| crystal | case | method | remark | log10(k/s⁻¹) from the adsorbed state at 300 °C | log10(k/s⁻¹) from the adsorbed state at 400 °C |
|---|---|---|---|---|---|
| a-SiO₂ surface with an areal OH density of 4.1 × 10¹⁴ cm⁻² | reaction O-H* + Si2Cl6 → O-SiCl3* + SiHCl3 (first ligand exchange; SiCl3 = trichlorosilyl), lateral cell size 1.45 nm² | transition-state theory on HSE06-D3(BJ)//r²SCAN+rVV10 with a CCSD(T) cluster correction | r2SCAN+rVV10 missed its lab check on barriers; a lower path may exist; one patch of a glass that a learned potential made | -3.6 | -1.4 |